Task: estimate the rev-vdW-DF2 result for the elementary step CH2CHCH2* → CH2CHCH* + H* at the Ni/Si-terminated (111) surface of NiSi (remark: this method missed its lab check; the barrier may be too low, as DFT didn't follow the whole path).
Answer: reaction barrier measured from the adsorbed reactant 1.31 eV

Q: What does optB88-vdW//rev-vdW-DF2 give for the dissociation of adsorbed CCCCC into adsorbed CCC and C2 on the Si-terminated Mo3Si(110) surface (remark: the same calculation in rev-vdW-DF2 missed its lab check; the barrier may be far too high, as the path may not begin at the reactant's lowest pose)?
A: The reaction barrier measured from the adsorbed reactant is 1.45 eV.

Task: estimate the RPBE//rev-vdW-DF2 result for the dissociation of adsorbed CH2CN into adsorbed CHCN and H on Ni(111).
Answer: reaction barrier measured from the adsorbed reactant 0.96 eV

Q: What does r2SCAN+rVV10//rev-vdW-DF2 give for decomposition of surface-bound CO into carbon and O adatoms on Ru(10-11) (remark: the same calculation in rev-vdW-DF2 missed its lab check)?
A: The reaction barrier measured from the adsorbed reactant is 1.50 eV and the E_a,app (from the gas-phase reactant) is -0.87 eV.

Task: estimate the r2SCAN+rVV10//rev-vdW-DF2 result for CH3CH2CH2C(a) → CH3CH2CHC(a) + H(a) on the Al-terminated (100) face of RuAl (remark: the same calculation in rev-vdW-DF2 missed its lab check).
Answer: reaction barrier measured from the adsorbed reactant 0.62 eV

Task: estimate the rev-vdW-DF2 result for CpAl(CH3CH(CH2)CH3)(ads) → Al(CH3CH(CH2)CH3)(ads) + Cp(ads) on the Al/Ni-terminated (110) surface of NiAl (remark: this method missed its lab check; the saddle is mainly another motion than the bond's breaking).
Answer: reaction barrier measured from the adsorbed reactant 0.26 eV

Task: estimate the rev-vdW-DF2 result for the reaction CCHCHCHC* → CHCHCHC* + C* on Ir(111) (remark: this method missed its lab check).
Answer: reaction barrier measured from the adsorbed reactant 1.66 eV

Task: estimate the optB88-vdW//rev-vdW-DF2 result for cyclo[CH2CHCHCHCHCH](ad) → C6H6(ad) + H(ad) on rhodium (211) (remark: the same calculation in rev-vdW-DF2 missed its lab check).
Answer: reaction barrier measured from the adsorbed reactant 0.46 eV

Task: estimate the optB88-vdW//rev-vdW-DF2 result for SiH2OCH(CH2N(CH3)2)(CH3)* → SiHOCH(CH2N(CH3)2)(CH3)* + H* on the Cu(111) surface (remark: the same calculation in rev-vdW-DF2 missed its lab check).
Answer: reaction barrier measured from the adsorbed reactant 0.23 eV

Q: What does RPBE//rev-vdW-DF2 give for the reaction Al(N(CH3)2)* → Al* + N(CH3)2* on Al-terminated γ-TiAl(110)?
A: The reaction barrier measured from the adsorbed reactant is 0.96 eV.

Task: estimate the r2SCAN+rVV10//rev-vdW-DF2 result for the reaction Mo(PF3)4* → Mo(PF3)3* + PF3* on Mo(110) (remark: the same calculation in rev-vdW-DF2 missed its lab check; an earlier saddle may be higher).
Answer: reaction barrier measured from the adsorbed reactant 0.36 eV

Q: What does r2SCAN+rVV10//rev-vdW-DF2 give for the dissociation of adsorbed CH3N(CH3)CH2CHN(CH2)CH2 into adsorbed CH2CHN(CH2)CH2 and N(CH3)2 on the Si-terminated NiSi2(111) surface (remark: the same calculation in rev-vdW-DF2 missed its lab check)?
A: The reaction barrier measured from the adsorbed reactant is 0.95 eV.

Q: What does r2SCAN+rVV10//rev-vdW-DF2 give for SiH3CH2CHCH2(ads) → CH2CHCH2(ads) + SiH3(ads) on mixed-terminated (Co/Si) CoSi(100) (remark: the same calculation in rev-vdW-DF2 missed its lab check; it probably has a faster way to split; the slab's lower magnetic state isn't used)?
A: The reaction barrier measured from the adsorbed reactant is 1.16 eV and the E_a,app (from the gas-phase reactant) is -1.36 eV.

Task: estimate the rev-vdW-DF2 result for AlBrI3(a) → AlBrI2(a) + I(a) on the Al-terminated (110) face of Al3Ti (remark: this method missed its lab check).
Answer: reaction barrier measured from the adsorbed reactant 0.79 eV

Q: What does RPBE//rev-vdW-DF2 give for the elementary step NH3* → NH2* + H* at the Al/Rh-terminated (110) surface of RhAl?
A: The reaction barrier measured from the adsorbed reactant is 1.21 eV and the E_a,app (from the gas-phase reactant) is 0.77 eV.

Q: What does RPBE//rev-vdW-DF2 give for the elementary step Ti(NH)I2* → TiNI2* + H* at the N/Ti-terminated (100) surface of TiN?
A: The reaction barrier measured from the adsorbed reactant is 1.31 eV.

Task: estimate the rev-vdW-DF2 result for the reaction Ta(N(CH3)2)3(NH)* → Ta(N(CH3)2)3* + NH* on N-terminated ε-TaN(10-11) (remark: this method missed its lab check; the saddle has no imaginary mode on a rigid slab).
Answer: reaction barrier measured from the adsorbed reactant 1.03 eV

Q: What does RPBE//rev-vdW-DF2 give for the reaction AlH3(N(CH3)3)* → AlH3* + N(CH3)3* on Al-terminated Al3Ta(110)?
A: The reaction barrier measured from the adsorbed reactant is 0.46 eV and the E_a,app (from the gas-phase reactant) is -0.30 eV.

Task: estimate the r2SCAN+rVV10//rev-vdW-DF2 result for the reaction SiHI2* → SiI2* + H* on Si-terminated C49-TiSi2(021) (axes a < c < b) (remark: the same calculation in rev-vdW-DF2 missed its lab check; the surface itself rearranges; a lower path, on which other bonds change too, may exist).
Answer: reaction barrier measured from the adsorbed reactant 0.57 eV

Task: estimate the RPBE//rev-vdW-DF2 result for the elementary step SiClN(CH3)2* → SiN(CH3)2* + Cl* on Si-terminated MoSi2(10-11) (hexagonal phase).
Answer: reaction barrier measured from the adsorbed reactant 0.43 eV

Task: estimate the r2SCAN+rVV10//rev-vdW-DF2 result for the reaction RuF4* → RuF3* + F* on Ru/Si-terminated CsCl-type RuSi(110) (remark: the same calculation in rev-vdW-DF2 missed its lab check; the barrier may be too low, as DFT didn't follow the whole path; the barrier may be far too high, as the path may not begin at the reactant's lowest pose).
Answer: reaction barrier measured from the adsorbed reactant 0.40 eV

Q: What does rev-vdW-DF2 give for the dissociation of adsorbed Pt(CH2CHCH2) into adsorbed Pt(CH2CHCH) and H on Pt(111) (remark: this method missed its lab check; the barrier may be too low, as DFT didn't follow the whole path)?
A: The reaction barrier measured from the adsorbed reactant is 0.68 eV.

Q: What does optB88-vdW//rev-vdW-DF2 give for Ta(CO)* → Ta* + CO* on the Si-terminated (10-12) surface of TaSi2 (remark: the same calculation in rev-vdW-DF2 missed its lab check; the surface itself rearranges)?
A: The reaction barrier measured from the adsorbed reactant is 1.27 eV.

Task: estimate the RPBE//rev-vdW-DF2 result for the elementary step AlH2F* → AlHF* + H* at the Al/Ir-terminated (110) surface of IrAl (remark: a bond is so stretched that an adsorbate may be little more than its pieces).
Answer: reaction barrier measured from the adsorbed reactant 0.11 eV

Task: estimate the optB88-vdW//rev-vdW-DF2 result for SiClF2(a) → SiF2(a) + Cl(a) on the Si-terminated (110) face of Mo5Si3 (remark: the same calculation in rev-vdW-DF2 missed its lab check).
Answer: reaction barrier measured from the adsorbed reactant 0.34 eV

Q: What does rev-vdW-DF2 give for CH2OH(a) → CHOH(a) + H(a) on the Si-terminated (111) face of CoSi2 (remark: this method missed its lab check)?
A: The reaction barrier measured from the adsorbed reactant is 0.44 eV.

Q: What does RPBE//rev-vdW-DF2 give for bond cleavage in MoNCl2* yielding MoNCl* and Cl* on the Mo/N-terminated (001) facet of β-phase Mo2N?
A: The reaction barrier measured from the adsorbed reactant is 0.46 eV.